## rock-salt MgO, H$_\text{i}$-H$_\text{i}$ pair, charge +1, spin 1/2, about D2h symmetry, nucleus: Mg with 6 O at 2.06 to 2.14 Å and 1 H at 2.31 Å, 2.14 Å from the atom with the most spin, mean of 4 alike
r2SCAN on HSE06 geometries results
remark: this charge is never the stable one
quadrupole coupling eQVzz/h of ²⁵Mg: 1.66 MHz
net spin on the atom (in its Voronoi cell): -0.002 electrons